[harmonic transition-state theory on rev-vdW-DF2] the reaction WOI4* → WI4* + O* on Si-terminated tetragonal WSi2(112) (remark: this method missed its lab check on barriers; the surface itself rearranges; only an estimate, as no saddle converged): log10 of the forward rate constant in s⁻¹ (200 °C) = 3.8, log10 of the forward rate constant in s⁻¹ (300 °C) = 5.3, log10 of the forward rate constant in s⁻¹ (400 °C) = 6.4, log10 of the backward rate constant in s⁻¹ (300 °C, per site at unit coverages) = 3.6, log10 of the reaction probability per collision from the gas (300 °C) = 0.0
[harmonic transition-state theory on rev-vdW-DF2] the reaction WH(Cp)* → W(Cp)* + H* on W(110) (remark: this method missed its lab check on barriers): log10 of the forward rate constant in s⁻¹ (200 °C) = 8.1, log10 of the forward rate constant in s⁻¹ (300 °C) = 9.0, log10 of the forward rate constant in s⁻¹ (400 °C) = 9.7, log10 of the backward rate constant in s⁻¹ (300 °C, per site at unit coverages) = 10.6
[harmonic transition-state theory on optB88-vdW//rev-vdW-DF2] dissociation step *Mo(C6H6)(CO) → *Mo(C6H6) + *CO on O/Mo(110) with 8.0 O atoms per nm² already on the surface, 1.12 nm² cell (remark: the same calculation in rev-vdW-DF2 missed its lab check on clean surfaces' barriers; the layer rearranges into a higher form than its reference, and a lower one may exist; the barrier may be too high, as the path starts above the reactants' lowest state): log10 of the forward rate constant in s⁻¹ (200 °C) = 1.3, log10 of the forward rate constant in s⁻¹ (300 °C) = 3.2, log10 of the forward rate constant in s⁻¹ (400 °C) = 4.5
[harmonic transition-state theory on rev-vdW-DF2] dissociation of adsorbed BN into adsorbed B and N on Al-terminated RuAl(100) (remark: this method missed its lab check on barriers): log10 of the forward rate constant in s⁻¹ (200 °C) = -10.8, log10 of the forward rate constant in s⁻¹ (300 °C) = -6.8, log10 of the forward rate constant in s⁻¹ (400 °C) = -3.9, log10 of the backward rate constant in s⁻¹ (300 °C, per site at unit coverages) = 5.8
[harmonic transition-state theory on optB88-vdW//rev-vdW-DF2] NiAl(110), Al/Ni-terminated: SiC* → C* + Si* (remark: the same calculation in rev-vdW-DF2 missed its lab check on barriers): log10 of the forward rate constant in s⁻¹ (200 °C) = 4.4, log10 of the forward rate constant in s⁻¹ (300 °C) = 5.8, log10 of the forward rate constant in s⁻¹ (400 °C) = 6.8, log10 of the backward rate constant in s⁻¹ (300 °C, per site at unit coverages) = 5.9
[harmonic transition-state theory on optB88-vdW//rev-vdW-DF2] reaction IrCp(CO)2* + H* → Ir(CO)2* + CpH* on Al/Ir-terminated IrAl(110) (remark: the same calculation in rev-vdW-DF2 missed its lab check on barriers; a much lower path may exist; DFT didn't follow the whole path): log10 of the forward rate constant in s⁻¹ (200 °C, per site at unit coverages) = -5.0, log10 of the forward rate constant in s⁻¹ (300 °C, per site at unit coverages) = -1.8, log10 of the forward rate constant in s⁻¹ (400 °C, per site at unit coverages) = 0.4, log10 of the backward rate constant in s⁻¹ (300 °C, per site at unit coverages) = -3.4
[harmonic transition-state theory on RPBE//rev-vdW-DF2] dissociation of adsorbed N2O into adsorbed N2 and O on Ni(111) (remark: the reactant is unbound in this method, so this means little): log10 of the forward rate constant in s⁻¹ (200 °C) = 11.4, log10 of the forward rate constant in s⁻¹ (300 °C) = 11.6, log10 of the forward rate constant in s⁻¹ (400 °C) = 11.8
[harmonic transition-state theory on RPBE//rev-vdW-DF2] TaI2* → TaI* + I* on the N-terminated ε-TaN(10-11) surface: log10 of the forward rate constant in s⁻¹ (200 °C) = 12.8, log10 of the forward rate constant in s⁻¹ (300 °C) = 12.8, log10 of the forward rate constant in s⁻¹ (400 °C) = 12.7, log10 of the backward rate constant in s⁻¹ (300 °C, per site at unit coverages) = 8.5